Simulation summary

Compound  System  Theory  Remark  E$_{th}$ (thermochemical, 0 K) [eV]
gas-phase ScH$_{2}$⁺ production via e⁻ + ScH$_{2}$(OH) → ScH$_{2}$⁺ + OH + 2e⁻  -  PBE0-D3(BJ)//ωB97X-D3(BJ)  not checked against measurements; a ground state's spin is unsure  12.17
the gas-phase ion-pair formation e⁻ + ZrCl4(C2H4) → ZrCl4⁻ + C2H4⁺ + e⁻  -  ωB97M-V//ωB97X-D3(BJ)  not checked against measurements  8.76
the gas-phase dissociative ionization e⁻ + Hf(vinyl)(OMe)3 → Hf(vinyl)(OMe)2 + OCH3⁺ (rearranged) + 2 e⁻  -  ωB97M-V//ωB97X-D3(BJ)  not checked against measurements  12.44
electron-induced dipolar dissociation of gaseous IrO$_{2}$ into O⁻ and IrO⁺  -  r2SCAN-D4//ωB97X-D3(BJ)  not checked against measurements; includes a large, rough spin-orbit shift  13.43
dissociative electron ionisation of an isolated PFCl molecule giving neutral PF, Cl⁺ and 2 outgoing electrons  -  r2SCAN-D4//ωB97X-D3(BJ)  not checked against measurements  16.61
the gas-phase dissociative electron attachment e⁻ + ZrCpH3 → ZrH3⁻ + Cp  -  PBE0-D3(BJ)//ωB97X-D3(BJ)  not checked against measurements; a ground state's spin is unsure  3.84
the gas-phase ion-pair formation e⁻ + SnH2F → SnH2⁺ (as loosely held pieces) + F⁻ + e⁻  -  B2GP-PLYP-D3(BJ)//ωB97X-D3(BJ)  not checked against measurements  8.10
the gas-phase dissociative electron attachment e⁻ + HfCl4(OH2) → HfCl4⁻ + H2O  -  PBE0-D3(BJ)//ωB97X-D3(BJ)  not checked against measurements  -0.53
gas-phase dissociative attachment (e + RuH(PF$_{3}$)$_{4}$ → PF$_{3}$ + RuH(PF$_{3}$)$_{3}$⁻)  -  r2SCAN-D4//ωB97X-D3(BJ)  not checked against measurements  -0.97
electron-impact production of I⁺ from gaseous RhI with neutral Rh and 2 free electrons in the final state  -  B2GP-PLYP-D3(BJ)//ωB97X-D3(BJ)  not checked against measurements; includes a large, rough spin-orbit shift; a ground state's spin is unsure; an atom's spin-orbit lowering may be too small  12.91
the gas-phase dissociative electron attachment e⁻ + HfOI2 → HfI2⁻ + O  -  ωB97M-V//ωB97X-D3(BJ)  not checked against measurements  5.85
gas-phase dissociative ionization e⁻ + RhCp(NH3) → Rh(NH3)⁺ + Cp + 2 e⁻  -  PBE0-D3(BJ)//ωB97X-D3(BJ)  not checked against measurements  9.33
dissociation of an isolated WH$_{2}$F$_{4}$ molecule into WH$_{2}$F$_{3}$ and F⁻ upon capture of a free electron  -  CCSD(T)//ωB97X-D3(BJ)  not checked against measurements  1.48
gas-phase dissociative ionization e⁻ + AsH2(iPr) → AsH(iPr) + H⁺ + 2 e⁻  -  PBE0-D3(BJ)//ωB97X-D3(BJ)  not checked against measurements  16.63
gas-phase dissociative electron attachment e⁻ + ZnCpEt → ZnEt⁻ + Cp  -  r2SCAN-D4//ωB97X-D3(BJ)  not checked against measurements  2.20
the gas-phase dissociative electron attachment e⁻ + SO(OH)2 → SO2(OH) + H⁻  parent molecule: sulfurous acid  ωB97M-V//ωB97X-D3(BJ)  not checked against measurements  3.05